Calculated properties

With PW6B95-D3(BJ)//ωB97X-D3(BJ), we obtain for the gas-phase protolysis MoH2Cp2 + HBr → MoHCp2Br + H2 (remark: the same calculation in ωB97M-V missed its lab check on activation energies) a ΔH‡ (298 K, singlet path, vs. separated reactants) of 70.7 kJ/mol.
With HSE06 ΔSCF on r2SCAN+rVV10 geometries, we obtain for a surface Hf atom (bonded to 4 O and 2 F, and to N of the adsorbate; 3.3 Å below the adsorbate-free surface's top heavy atom) beside intact adsorbed N2H4 on HfO2 (amorphous, 6.7 surface F per nm²) (coverage 0.84 per nm²) (remark: its lab check passed, but had no case like this; one small patch, and a learned potential made the glass; the surface is metastable, as it has a lower form; a bond of the surface opens; less sure for a transition metal in a compound) a Hf 4f7/2 binding energy shift relative to the substrate peak of 0.76 eV.
With PBEsol on r2SCAN geometries, we obtain for interstitial Na in Ta2AlC (P63/mmc) (remark: not checked against measurements; it pushes an atom of Al off its site) a solution energy of Na relative to bulk Na of 4.73 eV.
Calculations on an O atom (neighbours Ga at 1.80 Å (which has 4 O), Ga at 1.83 Å (4 O), Zn at 2.03 Å (5 O)) in non-crystalline Ga-Zn oxide of metal composition Ga:Zn = 5:1 (defect-free, quenched sample 7) with r2SCAN ΔSCF (remark: not checked against measurements; a learned potential made the glass) yield an O 1s XPS binding energy shift vs. the mean over O atoms in the defect-free film of -0.44 eV.
With r2SCAN+rVV10, we obtain for a freestanding (210)-oriented brookite (Pbca) TiO2 film 4 cation layers thick (indexed on a 9.2 × 5.4 × 5.1 Å cell, with 4 H2O taken up on each face per 73 Å² cell) (remark: not checked against measurements; sensitive to the arrangement of H) a layer-averaged cation Bader charge (cation layer 1, numbered from the side with the higher vacuum level) of 2.33 e, a layer-averaged cation Bader charge (cation layer 2, numbered from the side with the higher vacuum level) of 2.35 e, a layer-averaged cation Bader charge (cation layer 3, numbered from the side with the higher vacuum level) of 2.35 e and a layer-averaged cation Bader charge (cation layer 4, numbered from the side with the higher vacuum level) of 2.33 e.
With DFT-LDA, we obtain for monolayer GaInSe2Te in the α-In2Se3 structure (bottom to top: Se-Ga-Te-In-Se) (relaxed from a polar start, fourfold metal below and sixfold above) (remark: not checked against measurements; another form is lower than the polar one) a lattice parameter a of 3.951 angstrom.
With optB88-vdW//rev-vdW-DF2, we obtain for the reaction Mo(CH2CHCH2)Cp(CO)2* → Mo(CH2CHCH2)(CO)2* + (Cp)* on Mo(110) precovered with 4.6 O per nm² (1.75 nm² cell) (remark: the same calculation in rev-vdW-DF2 missed its lab check on clean surfaces' barriers; the barrier may be too high, as the path starts above the reactants' lowest state; DFT didn't follow the whole path) a transition-state energy relative to the adsorbed reactant of 2.23 eV.
With r2SCAN+rVV10, we obtain for layered hexagonal (held flat) ZnO with Li on 8.33% of the cation sites and Y on 8.33% of the cation sites (stress-free, one quasi-random Zn40Li4Y4O48 cell) (remark: not checked against measurements) a lattice parameter a of 3.446 angstrom and a c-axis length of 4.512 angstrom.
With r2SCAN meta-GGA, we obtain for an O atom (bonded to 1 In, 1 Ga and 2 Zn; 2.84 Å from the defect) at an O vacancy with one H 2.1 Å away (charge -1; as H on metal; the missing O was bonded to 2 Ga and 1 Zn; the metals nearest to the vacant site are Ga at 1.4 Å, Ga at 1.4 Å, Zn at 2.1 Å, In at 3.1 Å and Zn at 3.1 Å) in amorphous In-Ga-Zn oxide (In:Ga:Zn = 1:1:2) (remark: not checked against measurements; a learned potential made the glass; metals trap two of the electrons, and in HSE06 such forms are almost never as stable as charge +1; without the cell's charged background, about 0.2 eV higher per unit of positive charge; with the core hole its sign may differ) an initial-state O 1s binding energy relative to the average for oxygen in the defect-free film of 0.37 eV and a defect-induced initial-state shift in the O 1s binding energy of the same atom of -0.24 eV.
Calculations on the reaction Al(CH3)3(g) → Al(CH3)2* + CH3* (dissociative adsorption; Al(CH3)2 goes to the N rest atom and CH3 to the Al adatom) at an adatom and the nearest rest atom (bare Al and bare N) on Al-adatom-stabilized clean AlN(000-1)-(2×2) surface (1.00 nm² cell) with r2SCAN+rVV10 (remark: not checked against measurements) yield a pre-reaction adsorption energy, negative when bound of -3.57 eV.
With r2SCAN on r2SCAN+rVV10 geometries, we obtain for the reaction Mg-O + HCl → Mg-Cl + H-O of one molecule with one Mg-O bond in non-crystalline MgSiO3 (at one 1.91 Å bond picked for a low transition state, with the attacked Mg bonded to 5 O, and the leaving O to 1 Si and 2 Mg at angles of 88° and 170° to the bond) (remark: the same calculation in r2SCAN+rVV10 missed its lab check on reaction energies; a learned potential made the glass; other bonds change too; the search is unsure in glasses with a metal; the molecule falls apart with no barrier; the attacked bond doesn't fully break) an energy of the product minus that of the free molecule plus the empty glass of -1.00 eV.
With PBEsol ΔSCF on r2SCAN+rVV10 geometries, we obtain for a surface O atom (bonded to 4 La; 0.9 Å below the adsorbate-free surface's top heavy atom) beside reacted SiCl4 (split into Cl3Si (on La and O) and Cl (on La)) on bare hexagonal La2O3(0001) (coverage 0.83 per nm²) (remark: its lab check passed, but had no case like this; the substrate's O line converged slowly; other products may be lower; a little less sure, as it converged slowly) an O 1s binding energy shift relative to the substrate peak of -0.21 eV.
With RPBE, we obtain for Mn_Al substitutional defect at the coincidence-site interface of NiAl(110) and cubic (3C) SiC(111) with Si termination (one solute atom per 1.16 nm², matched at 10:14 surface cells, rotated by 10.9°, SiC strained by 1.4% and -0.6%) (remark: not checked against measurements; an idealized interface, with no sites tried inside the SiC) a ΔE_seg for the lowest-energy segregation site, bulk NiAl substitutional reference (negative = attractive) of -0.17 eV.
Calculations on boron interstitial migration in vanadium disilicide (VSi2) (P6_222, #180) with PBEsol on rescaled r2SCAN geometries (remark: not checked against measurements; reaching this path from the most stable site may cost more) yield a migration energy for three-dimensional diffusion excluding zero-point energy of 2.30 eV and an activation energy for three-dimensional migration including r2SCAN zero-point energy of 2.26 eV.
Calculations on an extra Ni atom in borosilicate glass with four B to 15 Si (charge +2, Fermi level at mid-gap, mean over cells' lowest sites) with PBEsol on r2SCAN geometries (remark: not checked against measurements; the glass is a bond-switching model) yield a solution energy referenced to bulk Ni of 5.37 eV and an E_sol vs. isolated Ni atom of -0.09 eV.
Calculations on inward B diffusion at Rh(100) (1.7 B atoms/nm², from its most stable site up to 2.15 Å deep to that 2.15 to 4.3 Å deep) with RPBE on rescaled rev-vdW-DF2 geometries (remark: not checked against measurements) yield an energy barrier for the entire pathway, neglecting zero-point vibrational energy of 1.79 eV.
Calculations on vanadium (V, which isn't a vacancy) on Si's site next to interstitial C in 4H-SiC (P63mc) (4H polytype, charge +1, spin 1, on the quasi-cubic site of Si, about C3v symmetry, nucleus: C with 4 Si at 1.85 to 1.89 Å, 3.89 Å from the atom with the most spin, mean of 6 alike) with r2SCAN on HSE06 geometries (remark: the ground state is unsure) yield a Voronoi atomic spin population ρ of 0.013 electrons.
With RPBE//rev-vdW-DF2, we obtain for the elementary step SiHCl3* → SiHCl2* + Cl* on the Si termination of Mo3Si(110) at 14.8 nm⁻² F precoverage (1.35 nm² cell) (remark: the layer has a lower arrangement that the search missed; the barrier may be too high, as the path starts above the reactants' lowest state; the surface itself rearranges; counts from the reactant's rearranged layer; the top may be too high, as its layer is in a higher form than the reactant's; may include a further rebuilding of the surface; a lower path may have been missed) an E_TS relative to the gas-phase reactant of 5.16 eV.
With r2SCAN meta-GGA, we obtain for Ir dissolved in zirconium(IV) carbide (ZrC) (Fm-3m, #225) (rich limits set by the pure elements or spontaneous vacancies, ignoring other compounds) (remark: not checked against measurements) an activation energy for interstitial diffusion at equilibrium under Zr-rich conditions, referenced to the most stable site of 4.91 eV and an activation energy for interstitial diffusion at equilibrium under C-rich conditions, referenced to the most stable site of 6.05 eV.
Calculations on the band of the symmetric N-H stretch of weakly hydrogen-bonded NH2 bonded to Si (one mode per cell) at the reacting site before the step N-H* + B2H6 → N-B2H5* + H2 on (0001) surface of β-Si3N4 bearing 6.0 NH2 and 6.0 NH per square nanometer (1.5 nm² cell) with DFT (PBEsol) (remark: not checked against measurements) yield a per-cell infrared absorption intensity for light polarized normal to the surface of 2.7 km/mol.
Calculations on the reaction Y-O + NH3 → Y-NH2 + H-O of one molecule with one Y-O bond in non-crystalline Y2Si2O7 (at one 2.26 Å bond picked for a low transition state and for a low product, with the attacked Y bonded to 8 O, and the leaving O to 1 Si and 2 Y at angles of 98° and 141° to the bond, with the molecule beside it, before it reacts) with r2SCAN+rVV10 (remark: a learned potential made the glass; other bonds change too) yield a d(Y–O) between the attacked and leaving atoms of 2.36 angstrom, an Y–N distance (attacked atom to the molecule's N) of 2.41 angstrom, a distance of the transferred hydrogen atom from the molecule's nitrogen atom of 1.03 angstrom and a d(O_leaving–H_transferred) of 2.34 angstrom.
With rev-vdW-DF2, we obtain for the reaction Si2H6* → 2 SiH3* on Ru/Si-terminated CsCl-type RuSi(110) precovered with 7.2 Cl per nm² (0.97 nm² cell) (remark: not checked against measurements; the surface itself rearranges; the layer rearranges into a higher form than its reference, and a lower one may exist) a surface reaction energy ΔE, each adsorbate in its own cell of 0.08 eV.
With r2SCAN+rVV10, we obtain for the reaction O-GaEt2* + H2O → O-GaEt(OH)* + C2H6 (co-reactant's ligand exchange; following O-H* + GaEt3 → O-GaEt2* + C2H6; the grafted Ga is bonded to one O and one OH of the surface) on α-Al2O3(0001) hydroxylated to 15.3 bridging OH/nm² (1.37 nm² cell) a top of the slab's occupied states referenced to vacuum after the step once any gaseous product has left of -5.80 eV, a lowest unoccupied orbital energy of the slab on the vacuum scale after the step, once any gaseous product has left of -0.84 eV and an outward dipole of the supercell after the reaction and removal of any gaseous by-product, minus that of the pre-reaction surface of 0.17 e Å.
With transition-state theory on RPBE//r2SCAN+rVV10, we obtain for the etch step (*Ge)2(*GeH)Ge(OCH3) + H2O(g) → (*Ge)2Ge(OCH3)(OH) + *GeH2 (H2O breaking the Ge-Ge dimer bond) on (2×1) Ge(100) with one hydrogen atom chemisorbed on each atom of the surface dimers (1.28 nm² cell) (remark: r2SCAN+rVV10 missed its lab check on barriers) a log10(r/s⁻¹) for barrier crossing per vacant site from the gas at 1 Torr and 25 °C of -19.4, a log10(r/s⁻¹) for barrier crossing per vacant site from the gas at 1 Torr and 250 °C of -9.9 and a log10(r/s⁻¹) for barrier crossing per vacant site from the gas at 1 Torr and 600 °C of -4.6.
With r2SCAN+rVV10 with HSE06 band edges, we obtain for Sn on S's site in Ge4SeS3 (P-1) (an ordered alloy, on the 2i site with 3 Ge neighbours at a mean 2.43 Å, with the pure elements as reservoirs) (remark: not checked against measurements) an energy of defect formation with the Fermi level at the gap centre of 2.47 eV and an equilibrium charge state for a mid-gap Fermi level of 0.00 e.
With r2SCAN ΔSCF, we obtain for an In atom (with a share of the trapped electrons; neighbours O at 2.12, 2.42 and 2.55 Å; H at 1.90 Å; nearest metal Ga at 2.74 Å; 1.69 Å from the defect) at an O vacancy with one H 2.4 Å away (charge -1; as H on metal; the missing O was bonded to 2 In, 1 Ga and 1 Zn; the metals nearest to the vacant site are In at 1.7 Å, Ga at 1.9 Å, Zn at 2.3 Å, In at 2.6 Å and Zn at 3.4 Å) in a-In–Ga–Zn–O with cation ratio In:Ga:Zn = 1:3:6 (remark: not checked against measurements; a learned potential made the glass; it may ionize in a larger cell; metals trap two of the electrons, and in HSE06 such forms are almost never as stable as charge +1; without the cell's charged background, about 0.2 eV higher per unit of positive charge) an In 3d XPS binding energy shift vs. the mean over In atoms in the defect-free film of -0.40 eV.
With RPBE//r2SCAN+rVV10, we obtain for the etch step *GaF + HF(g) → *GaF-F + H (on 1 N) (HF splitting its H-F bond) on GaN(10-10), with one F on each top Ga and one H on each top N (0.99 nm² cell) (remark: not checked against measurements) an initial-state adsorption energy E_ad (negative for binding) of -0.19 eV and a product energy relative to the separated reactants of 0.84 eV.
With BEEF-vdW on rev-vdW-DF2 geometries, we obtain for an ordered monolayer of the alkyne C10H18 (C-H* + R-C≡CH → C-CH=CHR*, R = octyl) on diamond(111), with one H on each top C atom (3.65 molecules per nm², 1 per cell) (remark: this kind of calculation missed its lab check; such changes were mostly too negative) a vacuum level shift ΔE_vac on coating, excluding band bending of -0.42 eV.
With r2SCAN + a Boltzmann size-effect model, we obtain for CdPt2Ca2 (Immm, #71) ((101) top surface, current in that plane and perpendicular to [11-1], single crystal with fully diffuse surfaces) (remark: not checked against measurements; its bulk resistivity comes from a calculation that missed its lab check) a ρ_film (5 nm, 295 K) of 25.2 μΩ·cm, a ρ_film (10 nm, 295 K) of 18.5 μΩ·cm and a ρ_film (20 nm, 295 K) of 14.8 μΩ·cm.
With r2SCAN+rVV10, we obtain for the band of the bend of OH bonded to Si (mixed with the Si-O stretch of OH bonded to Si; motion of the slab's own bonds; 5 modes per cell) at the reacting site after the step O-HfCl3* + Me2NNH2 → O-HfCl2(NHNMe2)* + HCl (earlier: HfCl4 binds at O-H and loses Cl as HCl) on hydroxylated (101) face of α-cristobalite SiO2 with 4.9 OH nm⁻² present as single silanols (1.6 nm² cell) (remark: not checked against measurements; the product may have lower forms) a per-cell infrared absorption intensity for light polarized normal to the surface of 340 km/mol.
Calculations on an O atom (of a hydroxyl; neighbours Zn at 1.98 Å (which has 4 O), Zn at 2.02 Å (4 O), Zn at 2.03 Å (4 O); H at 1.008 Å; 1.01 Å from the defect) at interstitial H (charge +1; as a hydroxyl; nearest metals Zn at 2.4 Å, Zn at 2.5 Å, Zn at 2.5 Å, Zn at 2.6 Å and Zn at 2.6 Å) in non-crystalline Ga-Zn oxide of metal composition Ga:Zn = 1:5 (1 eV broadening, energy scale calibrated to ZnO's measured peak) with r2SCAN with a full core hole (remark: not checked against measurements; a learned potential made the glass) yield an oxygen K-edge photoabsorption cross section at peak 1 of 2 of 0.94 Mb and a cross section at the 2nd of 2 maxima in the O K-edge NEXAFS of 1.73 Mb.
With r2SCAN+rVV10, we obtain for one Ag atom on an otherwise adsorbate-free monoclinic ZrO2(-111) slab (remark: this method missed its lab check on metal adatoms) a ΔE_ads from the free atom (negative = exothermic) of -0.936 eV.